DFT results

formula & space group & system & method & remark & result \\
\hline
Si vacancy with added H near the interface of nitrided SiO2 on 4H-SiC(11-20) & - & 2.2 Å into the 4H-SiC from interface 1 & DFT-r2SCAN & one site in one model; the same calculation in HSE06 missed its lab check & transition level above valence band of 4H-SiC (-1/-2) 1.90 eV; transition level above valence band of 4H-SiC (-2/-3) 2.47 eV \\
oxygen vacancy in amorphous indium–lanthanum oxide (In:La atomic ratio 5:1) & - & mean over sites & HSE06 (relaxed in HSE06) & a learned potential made the glass; probably too shallow; leaves out levels buried in the valence band, so may be too shallow; some of its traps are shallow in r2SCAN, and may ionise in a larger cell & filled Kohn-Sham defect level relative to the conduction band minimum (charge 0) -1.13 eV \\
GaAs & - & carbon–vacancy complex (C_As–V_As), net spin 0 μB at charge +2 and 1 μB at charge +1 & DFT-r2SCAN & one charge is never the lowest (negative U); such values missed their lab check & emission width at 0 K (electron capture at charge +2) 0.12 eV \\
hydroxylated hexagonal La2O3(0001), with 10.0 OH per nm² & - & surface O atom (bonded to 3 La, and to Mo of the adsorbate; 0.3 Å below the adsorbate-free surface's top heavy atom) beside intact adsorbed MoF6, coverage 0.83 per nm² & r²SCAN on r²SCAN+rVV10 geometries & one of several forms of this termination; the surface is metastable, as it has a lower form; a bond of the surface opens; a little less sure, as it converged slowly & Bader charge of O (with the core hole, counting its charge) -0.66 e \\
α-cristobalite SiO₂(101) with a single-silanol density of 4.9 nm⁻² & - & loss peak (mostly the O-H stretch of weakly hydrogen-bonded OH bonded to Si; the lower in wavenumber of 2 such) in the infrared difference spectrum (after less before, reacting groups only, field normal to the surface, 20 cm-1 line width) of the step O-H* + RuCp2 → O-Ru(C5H5)* + CpH, 1.6 nm² cell & r²SCAN+rVV10 & not checked against measurements; the product may have lower forms & infrared intensity lost (per cell, as that of one line of the same height) 18 km/mol \\
GaN & - & osmium on the gallium site, charge +3, spin 1, about C3v symmetry, nucleus: N with 1 Os at 1.88 Å and 3 Ga at 2.08 Å, 1.88 Å from the atom with the most spin & r²SCAN on HSE06 geometries & - & quadrupole coupling eQVzz/h of ¹⁴N 1.23 MHz; net spin on the atom (in its Voronoi cell) 0.172 electrons \\
hydrogen adatom layer on the aluminum-terminated Ni₂Al₃(10-11) surface & - & 1.21 nm² cell & optB88-vdW//rev-vdW-DF2 & not checked against measurements; the surface itself rearranges & mean formation energy per adsorbate (14.9 per nm², against H2(g)) -0.15 eV; mean formation energy per adsorbate (16.5 per nm², against H2(g)) -0.13 eV; mean formation energy per adsorbate (20.7 per nm², against H2(g)) -0.08 eV \\
InGaZnO₄ & P2/m & tungsten–fluorine complex (W_In–Fᵢ), Ga and Zn ordered in rows, charge +1, spin 1/2, on the In site with 6 O at a mean 2.19 Å, about Cs symmetry & r²SCAN on HSE06 geometries & sensitive to the k-mesh & net spin on all the F atoms 0.00 electrons; net spin on all the Ga atoms 0.00 electrons; net spin on all the In atoms 0.05 electrons; net spin on all the O atoms 0.20 electrons; net spin on all the W atoms 0.74 electrons; net spin on all the Zn atoms 0.00 electrons \\
gas-phase ligand exchange Co(tmeda)Cl2 + SiH2I2 → Co(tmeda)ClI + SiH2ClI & - & tmeda: tetramethylethylenediamine & ωB97M-V//ωB97X-D3(BJ) & not checked against measurements & activation enthalpy at 298 K (from separated reactants, quartet path) 42.6 kJ/mol \\
the fifth transition state in the aqueous cleavage of the Si-N bond of Si(NH2)2F-NHSiH3 (a cluster model of silicon nitride) by HF2⁻ & - & 6 further explicit waters, etchant at 1 mol/L, associative path; at this point: Si-N breaks & ωB97M-V/SMD//B3LYP-D4 & - & Si-N Wiberg bond order (bond to the leaving group) 0.12; intrinsic atomic orbital charge on the central Si 1.89 e; intrinsic atomic orbital charge on the leaving N -1.00 e \\
beta-Si₃N₄ & P6₃/m & phosphorus on the silicon site, charge -3, P relaxed off the site, like an interstitial beside a vacancy, no free-carrier scattering, 1e20 defects/cm³, averaged over directions & PBEsol (partly with r²SCAN force constants) + T-matrix and Boltzmann transport & the same calculation in r2SCAN missed its lab check on dopants that give free carriers; the defect's scattering is probably a little low; may not be converged in the phonon mesh; this method makes the pure crystal's conductivity far too high; a defect's relative effect may be much too large & reduction of the lattice thermal conductivity at 300 K 59 % \\
monoclinic HfO₂ & P2₁/c & calcium–hydrogen complex (Ca_Hf–Hᵢ), net spin 1 μB at charge -2 and 0 μB at charge -3, in a metastable form at charge -2 & HISS & one charge is never the lowest (negative U); the pair isn't bound at some charges; the host also self-traps holes; such barriers missed their lab check, and real ones can be far lower & Marcus capture barrier (hole capture at charge -3) 0.27 eV \\